Crystal & Symmetry & Case & measured & Method & Remark & Result \\
\hline
TaPtSe$_{4}$ & P2/m & - & - & PBE+D3(BJ) & - & average volume per atom 21.7 Å^3/atom \\
TaRuCoNi & F$\bar{4}$3m & - & - & LDA (VWN) & - & D(E) averaged from about 0.2 eV below to about 0.2 eV above E$_{F}$ 1.026 states/eV per atom; mean magnitude of the group velocity on the Fermi surface 1.694 10⁵ m/s; spin polarization ratio near the Fermi energy -77.53 %; maximum atom-resolved spin moment 1.516 μB \\
HfTiAs$_{2}$Br$_{2}$ & - & 2D slab, ε$_{biax}$ = +1% in plane & - & PBE & doubtful & CBM depth below vacuum 3.86 eV \\
wurtzite CdSe & P63mc & -1% uniaxial strain along [0001] & unstrained CdSe (cadmoselite, wurtzite type, P63mc): density 5.66 g/cm³ (X-ray density); unstrained CdSe (hexagonal, point group 6mm, P63mc): a = 4.3 Å (single crystal) & PBE & - & a-axis length 4.401 Å; c-axis length 7.088 Å; ρ 5.346 g/cm³; mean nearest-neighbor separation 2.683 Å; shortest Se–X distance (X in the first shell) 2.683 Å; maximum distance from Se to its first-shell neighbors 2.683 Å \\
Ba2ZrSnO6 & P4/mmm & - & - & SevenNet-l3i5 (machine-learned potential) & - & bulk modulus K 145 GPa \\
hexagonal lithium iodate & - & +2% (0001) biaxial strain & - & PBE & - & calculated minimum direct band gap 3.860 eV \\
PbSeO3 & P21/m & +1.6% biaxial strain in the (001) plane & - & rVV10 & - & lowest optical-branch frequency at the BZ center (negative for an imaginary mode) 48.61 1/cm \\
ScInSn & F$\bar{4}$3m & - & - & PBE & - & average volume per atom 27.7 Å^3/atom \\